Simulation summary

At the HSE level, the C_{O}–Li_{i} complex in alpha-quartz SiO2 (spin magnetic moments of 1 and 0 μB in charge states 0 and -1, respectively) shows a ΔQ in the one-dimensional configuration coordinate diagram (0/-1) of 1.92 amu^½ Å and a largest shift in atomic position between the relaxed 0 and -1 charge states of 0.14 Å.
At the PBEsol ΔSCF on r2SCAN+rVV10 geometries level, a surface O atom (bonded to 3 Hf, and to S of the adsorbate; 0.2 Å below the adsorbate-free surface's top heavy atom) beside reacted SF4 (split into F3S (on Hf and O) and F (on Hf)) on bare m-HfO2(-111) surface (areal coverage of 0.76 per square nanometer) (remark: its lab check passed, but had no case like this; other products may be lower) shows an EB(O 1s) (adsorbate-free surface E_vac = 0, calibrated to one experimental line) of 538.60 eV and an O 1s BE shift from the substrate signal of 2.95 eV.